Simulation summary

Task: estimate the HSE result for the neutral point defect In_Ag in tetragonal AgCa2In5 (I4/mmm) (32-atom supercell, elemental reference states) (remark: doubtful: it includes the strain energy of another functional's geometry).
Answer: defect formation energy -0.38 eV

Q: What does SCAN give for the neutral point defect Ge_Si in monoclinic Ge7Si2Sn3 (C2) (36-atom supercell, elemental reference states) (remark: doubtful: it includes the strain energy of another functional's geometry)?
A: The defect formation energy is -0.15 eV.

Task: estimate the GGA-PBEsol result for a neutral Al-on-Ga antisite in In2GaAl2N5 (I-4m2) (50-atom cell, from the pure elements).
Answer: defect formation energy -1.65 eV

Q: What does r²SCAN give for a neutral W-on-Ti antisite in TiTaW2 (P4mm) (32-atom cell, from the pure elements)?
A: The defect formation energy is -0.56 eV.

Task: estimate the r²SCAN result for the neutral point defect Rh_In in tetragonal In4Pd2Rh (I4/mmm) (28-atom supercell, elemental reference states).
Answer: defect formation energy 0.69 eV

Q: What does HSE give for the neutral point defect V_Te (site 1 of 8) in rhombohedral Cd3Te8Zn5 (R3m) (48-atom supercell, elemental reference states)?
A: The defect formation energy is 3.26 eV.

Task: estimate the rev-vdW-DF2 result for the neutral point defect V_Pt (site 3 of 4) in tetragonal AlPt9Sn2 (P4/mmm) (24-atom supercell, elemental reference states) (remark: doubtful: it includes the strain energy of another functional's geometry).
Answer: defect formation energy 0.85 eV

Task: estimate the r²SCAN result for the neutral point defect Rh_Zn in rhombohedral Ca2Rh3Zn (R-3m) (24-atom supercell, elemental reference states).
Answer: defect formation energy 0.07 eV

Q: What does MACE-MPA-0 (machine-learned potential) give for a neutral C vacancy (site 2 of 2) in K3ReC4N4O2 (P-1) (28-atom cell, from the pure elements)?
A: The defect formation energy is 1.96 eV.

Task: estimate the DFT-LDA result for the neutral point defect V_Sc in trigonal IrScTi (P31m) (27-atom supercell, elemental reference states).
Answer: defect formation energy 3.51 eV

Q: What does DFT-LDA give for the neutral point defect V_S (site 3 of 4) in monoclinic Pb3S4Sn (Pm) (32-atom supercell, elemental reference states) (remark: doubtful: it includes the strain energy of another functional's geometry)?
A: The defect formation energy is 2.56 eV.

Q: What does SCAN+rVV10 give for the neutral point defect Cu_i in monoclinic AsGa2In3P4 (Cm) (30-atom supercell, elemental reference states) (remark: doubtful: it includes the strain energy of another functional's geometry)?
A: The defect formation energy is 1.76 eV.

Task: estimate the GGA-PBEsol result for a neutral Pd-on-Cu antisite (site 1 of 4) in Sc3PdCu8 (P3m1) (36-atom cell, from the pure elements).
Answer: defect formation energy -0.81 eV

Q: What does PET-OMat-S (machine-learned potential) give for a neutral Sb-on-In antisite in InGa3N2Sb2 (R3m) (32-atom cell, from the pure elements)?
A: The defect formation energy is 1.58 eV.

Task: estimate the r²SCAN result for the neutral point defect V_Sc in rhombohedral Hf5N8Sc3 (R-3m) (32-atom supercell, elemental reference states).
Answer: defect formation energy 3.26 eV

Task: estimate the PET-MAD-S 1.6 (machine-learned potential) result for the neutral point defect V_Sb in triclinic copper antimony disulfide (CuSbS2) (P-1) (32-atom supercell, elemental reference states).
Answer: defect formation energy 1.17 eV

Task: estimate the HSE result for a neutral Ge-on-Si antisite in SnGeSi4N8 (I-4) (28-atom cell, from the pure elements).
Answer: defect formation energy 2.53 eV

Task: estimate the DFT-LDA result for the neutral point defect V_Pb (next to 2 S and 4 Se) in orthorhombic Pb5S2Se3 (Immm) (30-atom supercell, elemental reference states) (remark: doubtful: it includes the strain energy of another functional's geometry).
Answer: defect formation energy 2.53 eV

Task: estimate the GAM result for the neutral point defect Li_i in trigonal Ge10SiSn5 (P3m1) (48-atom supercell, elemental reference states) (remark: doubtful: it includes the strain energy of another functional's geometry).
Answer: defect formation energy 0.53 eV

Q: What does r²SCAN give for the neutral point defect Ga_In (site 5 of 5) in triclinic As5GaIn5N (P1) (24-atom supercell, elemental reference states)?
A: The defect formation energy is -0.28 eV.

Task: estimate the DFT-LDA result for the neutral point defect As_In in orthorhombic AlAs4Ga2In (Pmm2) (32-atom supercell, elemental reference states) (remark: doubtful: it includes the strain energy of another functional's geometry).
Answer: defect formation energy 1.68 eV

Task: estimate the SevenNet-l3i5 (machine-learned potential) result for the neutral point defect V_Ag (6-fold site) in cubic Ag16Ca6N (Im-3m) (46-atom supercell, elemental reference states).
Answer: defect formation energy 0.62 eV

Task: estimate the DFT-LDA result for the neutral point defect Se_S in orthorhombic Cd4SSe3 (Amm2) (32-atom supercell, elemental reference states) (remark: doubtful: it includes the strain energy of another functional's geometry).
Answer: defect formation energy 0.14 eV

Task: estimate the mBEEF result for a neutral Ga interstitial in In4Ga4S3Se5 (P3m1) (48-atom cell, from the pure elements) (remark: doubtful: it includes the strain energy of another functional's geometry).
Answer: defect formation energy 2.11 eV

Q: What does r²SCAN give for the neutral point defect V_W (next to 2 Ge and 8 Si) in monoclinic GeSi3W2 (P21/m) (24-atom supercell, elemental reference states)?
A: The defect formation energy is 2.89 eV.

Q: What does r²SCAN give for a neutral N interstitial in Mo2Ir3Rh3 (P-6m2) (24-atom cell, from the pure elements)?
A: The defect formation energy is 2.29 eV.

Q: What does GGA-PBEsol give for a neutral Y vacancy in Y2Co3Ge (P63/mmc) (36-atom cell, from the pure elements) (remark: doubtful: the cells may be in different spin or electronic states, so their differences needn't come from the stated change)?
A: The defect formation energy is 1.74 eV.

Q: What does MACE-MPA-0 (machine-learned potential) give for the neutral point defect Cd_Hg (site 3 of 3) in orthorhombic CdHg6MgSe8 (Amm2) (32-atom supercell, elemental reference states)?
A: The defect formation energy is -0.84 eV.

Q: What does PET-OMat-S (machine-learned potential) give for the neutral point defect V_Se (site 3 of 3) in hexagonal Se3TaTeW (P-6m2) (36-atom supercell, elemental reference states) (remark: doubtful: it includes the strain energy of another functional's geometry)?
A: The defect formation energy is 3.40 eV.

Task: estimate the DFT-LDA result for a neutral P-on-V antisite (8-fold site) in V5P3 (P63/mcm) (32-atom cell, P-rich) (remark: doubtful: it includes the strain energy of another functional's geometry).
Answer: defect formation energy 1.36 eV

Task: estimate the rev-vdW-DF2 result for the neutral point defect Ta_Nb (site 2 of 4) in orthorhombic Nb5P8Ta3 (Amm2) (32-atom supercell, elemental reference states) (remark: doubtful: it includes the strain energy of another functional's geometry).
Answer: defect formation energy 0.17 eV

Q: What does GGA-PBEsol give for the neutral point defect Sn_Ru in hexagonal Ru2Sn3Ti3 (P-62m) (24-atom supercell, elemental reference states)?
A: The defect formation energy is 1.36 eV.